DFT results

Ba1 P1 Pd1 [P-6m2, no. 187], v_Ba^0, 24-atom cell, μ_i = μ_i(pure element) by GGA-PBEsol → formation energy E_f 4.26 eV
Pb6S2Se3Te [P-1], neutral Pb vacancy (next to 2 S, 3 Se and 1 Te), 36-atom cell, from the pure elements by BEEF-vdW (remark: doubtful: it includes the strain energy of another functional's geometry) → formation energy E_f 2.14 eV
KTaO3 [C2/c], neutral Ta vacancy (4-fold site), 40-atom cell, from the pure elements by r²SCAN+rVV10 → formation energy E_f 12.26 eV
HfTiSi [Pnma], neutral Ti interstitial, 24-atom cell, from the pure elements by GGA-PBEsol → formation energy E_f 4.33 eV